First-principles data

crystal, symmetry, case, functional, remark, result
CrMoC₂, No. 25, -, DFT-PBEsol, -, ΔEf -0.1 eV atom⁻¹
Ag₂CuSn₃, No. 194, -, MACE-MPA-0 (machine-learned potential), -, elastic modulus C44 20.68 GPa; ν (Hill average) 0.406
Bi₂InGaO₆, No. 187, -, SevenNet-0 (machine-learned potential), -, B0 139 GPa
Au2PbP2, Cmcm, +1.5% biaxial strain in the (001) plane, DFT-PBEsol, -, "electronic density of states near the Fermi level (within about 0.2 eV) 0.322 states/eV per atom; strain energy Es 4.930 meV/atom; average in-plane normal stress (+ tensile, − compressive) 2.560 GPa"
TaC, No. 194, -, optB86b-vdW, -, wavenumber of the lowest-lying optical phonon at the Brillouin zone centre (negative if imaginary) 172.3 1/cm
BiSbS₃, -, two-dimensional structure, DFT-PBEsol, -, calculated smallest direct gap 1.165 eV
TaNbN₂, No. 187, "ε_[0001] = +1%, uniaxial", DFT-PBE, -, V/N 11 A^3/atom
K₂CuFeCl₆, No. 123, -, DFT-PBEsol, doubtful: it includes the strain energy of another functional's geometry, ΔEf -1.2 eV atom⁻¹